Compound & Space group & System & Functional & Remark & Result \\
\hline
In_i in amorphous La$_{2}$Si$_{2}$O$_{7}$ & - & charge +3, mean over cells' lowest sites & r2SCAN & a learned potential made the glass & Bader charge of In 2.01 e; net spin moment 0.0 μB \\
zinc-blende InP & - & defect pair of an O dopant on a P site and an O dopant on a P site, charge 0 & r2SCAN & - & Bader charge of In (one atom 1.0 Å from the defect's centre) 0.59 e; Bader charge of In (mean over 4 atoms 3.1 Å from the defect's centre) 0.99 e; Bader charge of P (mean over 2 atoms 3.6 Å from the defect's centre) -0.84 e; Bader charge of In (mean over 2 atoms 4.4 Å from the defect's centre) 1.00 e; Bader charge of P (mean over 4 atoms 5.4 Å from the defect's centre) -0.83 e; Bader charge of P (one atom 5.5 Å from the defect's centre) -0.83 e \\
added In atom in a-SiCN:H (H content 21 at.%) & - & charge +2, mean over cells' lowest sites & r2SCAN & the glass is a bond-switching model; the guest binds to a flaw of the glass in some cells; charge or spin leaves the guest in some cells & Bader charge of In 0.94 e; net spin moment 1 μB \\
amorphous Al2O3 with 7.2 OH per nm² & - & In atom (in C2H6In; bonded to 2 C, and to 2 O of the surface) of the adsorbed product of the step O-H* + InMe3 → O-InMe2* + CH4, coverage 0.90 per nm² & r2SCAN on r2SCAN+rVV10 geometries & one small patch, and a learned potential made the glass; the surface is metastable, as it has a lower form; the product may have lower forms & Bader charge of In (ground state) 1.40 e; Bader charge of In (with the core hole, counting its charge) 1.80 e; adsorbate's gain of Bader electrons with the core hole (which overstates the charge transfer) 0.22 \\
hydroxylated (111) surface of bixbyite-type In$_{2}$O$_{3}$ with a bridging OH coverage of 3.4 nm⁻² & - & surface In atom (bonded to 5 O, and to O of the adsorbate; 1.4 Å below the adsorbate-free surface's top heavy atom; one of 2 alike) beside the adsorbed product of the step OH* + AcOH → OAc* + H2O, coverage 0.56 per nm² & r2SCAN on r2SCAN+rVV10 geometries & the product may have lower forms & Bader charge of In (ground state) 1.97 e; Bader charge of In (with the core hole, counting its charge) 2.41 e; range of the initial-state In 3d5/2 shifts over the like atoms (highest less lowest) 0.21 eV \\
alpha-GaN & - & defect pair of an interstitial Li atom and an In dopant on a Ga site, charge +1, atom: In with 4 N at 2.10 to 2.12 Å, part of the defect & r2SCAN & - & Bader charge of In (ground state) 1.56 e \\
In_i in amorphous Ir$_{45}$Ta$_{55}$ & - & relaxed from the largest voids, mean over sites & r2SCAN & a learned potential made the glass & Bader charge of In (at rest) 0.13 e; Bader volume of In (at rest) 16.6 Å³; magnetic moment of In (at rest) 0 μB; distance from In to its nearest atom (at rest) 2.63 Å \\
In_i in amorphous CaMgSi$_{2}$O$_{6}$ & - & charge 0, mean over cells' lowest sites & r2SCAN & a learned potential made the glass & Bader charge of In 0.61 e; net spin moment 1 μB \\
CuAu-I ordered GaInAs$_{2}$ & P$\bar{4}$m2 & Cd dopant on a Ga site, In and Ga in alternate (001) planes (the real alloy is mostly random), charge -1, atom: In with 4 As at 2.59 to 2.64 Å, 4.2 Å from the defect & r2SCAN & - & Bader charge of In (ground state) 0.70 e; change in the Bader charge of In (from the perfect crystal) -0.01 e \\
TiSi & Pnma & one excess In atom, having taken the site of one Si, which it pushed off & r2SCAN & - & Bader charge of In -0.54 e; magnetic moment of In 0 μB; relaxation volume 28.4 Å³; shortest In-Si distance 2.46 Å; shortest In-Ti distance 2.66 Å \\